An inhibitor layer of benzoic acid (bound by PhCOOH + OH* → C7H5O2* + H2O) on amorphous Al2O3 with 7.2 OH per nm² (1.11 nm² cell) was studied in HSE06-D3(BJ)//r2SCAN+rVV10 (remark: r2SCAN+rVV10 missed its lab check on layers' densities and losses; one patch of a glass that a learned potential made; the slab has a lower form), where its saturation coverage (until sites run out or further molecules gain over 1.0 eV less than the first) equals 4.5 molecules per nm². Within r2SCAN+rVV10, an inhibitor layer of trichloro(propyl)silane (bound by Si(nPr)Cl3 + H* → SiC3H7Cl2* + HCl) on amorphous SiO₂ with 4.1×10¹⁴ OH/cm² (1.45 nm² supercell) (remark: this method missed its lab check on layers' densities and losses; one patch of a glass that a learned potential made; the slab has a lower form; this layer may not form) is found to have a saturation coverage (until sites run out or further molecules gain over 0.5 eV less than the first) of 2.8 molecules per nm². An inhibitor layer of iodoethane (bound by EtI → C2H5* + I*) on bare Cu(111) (1.48 nm² cell) was studied in rev-vdW-DF2//r2SCAN+rVV10 (remark: r2SCAN+rVV10 missed its lab check on layers' densities and losses), where its saturation coverage (until sites run out or further molecules gain over 0.5 eV less than the first) equals 2.7 molecules per nm². Within r2SCAN+rVV10, an inhibitor layer of butanethiol (bound by BuSH + OH* → C4H9S* + H2O) on amorphous WO3 with 4.1 OH per nm² (a model of tungsten's native oxide) (1.46 nm² cell) (remark: this method missed its lab check on layers' densities and losses; one patch of a glass that a learned potential made; the full layer is unfavourable at 200 °C and 100 Pa; this layer may not form) is found to have a saturation coverage (until sites run out or further molecules gain over 0.5 eV less than the first) of 4.1 molecules per nm². An inhibitor layer of butanoic acid (bound by nPrCOOH + OH* → C4H7O2* + H2O) on amorphous HfO₂ with 6.7×10¹⁴ OH/cm² (1.19 nm² supercell) was studied in ωB97M-V//r2SCAN+rVV10 (remark: r2SCAN+rVV10 missed its lab check on layers' densities and losses; one patch of a glass that a learned potential made), where its saturation coverage (until sites run out or further molecules gain over 1.0 eV less than the first) equals 5.9 molecules per nm². Within optB88-vdW//r2SCAN+rVV10, an inhibitor layer of (3-aminopropyl)triethoxysilane (bound by APTES → SiC9H22NO3* + ½ H2) on clean Ru(0001) (1.57 nm² supercell) (remark: r2SCAN+rVV10 missed its lab check on layers' densities and losses) is found to have a saturation coverage (until sites run out or further molecules gain over 2.0 eV less than the first) of 1.3 molecules per nm². Within optB88-vdW//r2SCAN+rVV10, an inhibitor layer of hexanethiol (bound by HexSH → C6H13S* + ½ H2) on bare W(110) (1.48 nm² cell) (remark: r2SCAN+rVV10 missed its lab check on layers' densities and losses) is found to have a saturation coverage (until sites run out or further molecules gain over 2.0 eV less than the first) of 6.1 molecules per nm². Within optB88-vdW//r2SCAN+rVV10, an inhibitor layer of butylphosphonic acid (bound by BuPO3H2 → PC4H10O3* + ½ H2) on clean Co(0001) (1.47 nm² supercell) (remark: r2SCAN+rVV10 missed its lab check on layers' densities and losses) is found to have a saturation coverage (until sites run out or further molecules gain over 1.4 eV less than the first) of 5.4 molecules per nm². An inhibitor layer of ethanol (bound by EtOH → C2H5O* + ½ H2) on clean Pt(111) (1.67 nm² supercell) was studied in optB88-vdW//r2SCAN+rVV10 (remark: r2SCAN+rVV10 missed its lab check on layers' densities and losses), where its saturation coverage (until sites run out or further molecules gain over 0.5 eV less than the first) equals 4.2 molecules per nm². An inhibitor layer of ethanol (bound by EtOH + OH* → C2H5O* + H2O) on Cu₂O(100) with 5.6 bridging OH/nm² (model of native copper oxide) (1.43 nm² supercell) was studied in optB88-vdW//r2SCAN+rVV10 (remark: r2SCAN+rVV10 missed its lab check on layers' densities and losses), where its saturation coverage (until sites run out or further molecules gain over 0.5 eV less than the first) equals 5.6 molecules per nm². An inhibitor layer of aniline (bound by aniline + OH* → C6H6N* + H2O) on hydroxylated ZrO₂(1̄11) in the monoclinic phase, with 4.5 bridging OH/nm² (1.33 nm² supercell) was studied in r2SCAN+rVV10 (remark: this method missed its lab check on layers' densities and losses), where its saturation coverage (until sites run out or further molecules gain over 0.5 eV less than the first) equals 2.3 molecules per nm². An inhibitor layer of acetic acid (bound by AcOH + NH2* → C2H3O2* + NH3) on amorphous Si3N4 with 4.3 NH2 and 4.3 NH per nm² (1.16 nm² cell) was studied in ωB97M-V//r2SCAN+rVV10 (remark: r2SCAN+rVV10 missed its lab check on layers' densities and losses; one patch of a glass that a learned potential made; the slab has a lower form), where its saturation coverage (until sites run out or further molecules gain over 0.6 eV less than the first) equals 4.3 molecules per nm². Within r2SCAN+rVV10, an inhibitor layer of CF3COOH (bound by CF3COOH → C2OF3* + O* + ½ H2) on bare Mo(110) (1.54 nm² cell) (remark: this method missed its lab check on layers' densities and losses; the first product reacted further) is found to have a saturation coverage (until sites run out or further molecules gain over 2.0 eV less than the first) of 3.9 molecules per nm². Within optB88-vdW//r2SCAN+rVV10, an inhibitor layer of trimethoxy(phenyl)silane (bound by SiPh(OMe)3 → SiC8H11O2* + CH3O*) on clean (100)-oriented TiN surface (1.78 nm² supercell) (remark: r2SCAN+rVV10 missed its lab check on layers' densities and losses; the full layer's count is a toss-up) is found to have a saturation coverage (until sites run out or further molecules gain over 0.5 eV less than the first) of 1.7 molecules per nm². An inhibitor layer of butylphosphonic acid (bound by BuPO3H2 → PC4H10O3* + H*) on clean C54-TiSi₂(001) (1.57 nm² supercell) was studied in optB88-vdW//r2SCAN+rVV10 (remark: r2SCAN+rVV10 missed its lab check on layers' densities and losses; sensitive to the site; the slab has a lower form), where its saturation coverage (until sites run out or further molecules gain over 1.7 eV less than the first) equals 3.8 molecules per nm².